According to TM, Nb$_{4}$AgSnC$_{2}$ in P$\bar{6}$m2 has a D(E) averaged from about 0.2 eV below to about 0.2 eV above E$_{F}$ of 0.548 states/eV per atom.

According to BEEF-vdW, neutral hydrogen at an interstitial site in TiIrGe in Pnma (24-atom simulation cell, with respect to the elemental phases) (remark: doubtful: it includes the strain energy of another functional's geometry) has a formation energy E$_{f}$ of 0.49 eV.

According to PBEsol, Fe$_{3}$Ni$_{4}$Al in C2/m has a D(E) averaged from about 0.4 eV below to about 0.4 eV above E$_{F}$ of 0.833 states/eV per atom, an electron spin polarization in an energy window around E$_{F}$ of -42.66 % and a maximum site-projected spin moment of 2.497 Bohr magnetons.

According to HSE06, a silicon-for-arsenic substitution in Ga$_{4}$N$_{2}$PAs in Amm2 (1-in-6 replacement) has a calculated electronic gap between occupied and empty levels of 0.000 eV.

According to HSE06, a neutral As vacancy (site 6 of 6) in In3Ga4PAs6 in R3m (42-atom cell, from the pure elements) (remark: doubtful: it includes the strain energy of another functional's geometry) has a formation energy E$_{f}$ of 2.72 eV.

According to HLE17, a sheet of Bi2Te3 in R3m (1 layer) has a conduction band minimum below the vacuum level of 5.43 eV. In the lab, Bi2Te3 (R-3m) shows an electron affinity of 5.2 eV.

At the PBEsol level, SrPtGa$_{3}$ in I4mm shows a lowest Γ-point phonon frequency excluding acoustic modes (imaginary reported as negative) of 72.77 cm-1.

At the B1WC level, a neutral In-on-Sc antisite in Sc2InAl3N6 in P-3m1 (48-atom cell) shows a calculated width of the largest electronic gap close to E$_{F}$ of 2.560 eV and a calculated electronic gap between occupied and empty levels of 2.560 eV.

According to r2SCAN+D4, an arsenic-for-selenium substitution (site 1 of 2) in MgZn$_{5}$Se$_{4}$Te$_{2}$ in P31m (1-in-12 replacement) has a substitutional energy of 2.32 eV.

At the vdW-DF2 level, an antimony-for-tellurium substitution (site 4 of 4) in Cd$_{3}$Zn$_{5}$S$_{4}$Te$_{4}$ in P3m1 (1-in-12 replacement) (remark: doubtful: it includes the strain energy of another functional's geometry) shows a substitutional energy of 1.15 eV.

According to r2SCAN+SOC, TaCu$_{5}$ in P4/mmm has a calculated VBM–CBM gap of 0.00 eV.

At the HSE06 level, the (110) surface of Tl$_{2}$S$_{2}$Te in Cmc2$_{1}$ (5.9-Å-thick slab) shows a valence band maximum below the vacuum level of 4.87 eV.

At the HSE06 level, a neutral oxygen monovacancy (site 1 of 4) in BaCaSn$_{2}$O$_{6}$ in Pmn2$_{1}$ (40-atom supercell) shows a maximum atomic displacement in the host lattice of 0.183 Å.

At the r2SCAN level, neutral antisite zinc on the tin sublattice in CdZn$_{3}$Sn$_{2}$O$_{8}$ in R$\bar{3}$m (28-atom supercell) shows an average displacement of first-nearest-neighbor atoms away from the defect site of 0.018 Å and a maximum atomic displacement in the host lattice of 0.086 Å.

At the BLYP level, the (001) surface of NbNiAs in Pnma (14.4-Å-thick slab) shows a calculated VBM–CBM gap of 0.00 eV.

At the PBEsol level, the (100) surface of PtZn$_{3}$ in I4/mmm (5.6-Å-thick slab) shows a specific surface energy of 1.55 J m⁻².